First-principles data

| formula | symmetry | method | remark | mixing enthalpy with respect to R3m Hg2Zn3S5 and R3m Cd2Zn3S5 [meV per atom] |
|---|---|---|---|---|
| CdHg3Zn6S10 | Pm | M06-SX | doubtful: it includes the strain energy of another functional's geometry | -0.344 |